First-principles data

We ran LAK + Boltzmann transport with a constant mean free path on Fe2P-type Pt2Ge in P-62m (r2SCAN structure) (remark: the same calculation in r2SCAN missed its lab check; the mean Hall coefficient's sign depends on the scattering that is assumed) and found that its 1/(e·abs(mean R_H)) at 295 K is 2.04 ×10²² cm⁻³ and its Hall mobility per nm of mean free path at 295 K is 1.46 cm2/V·s.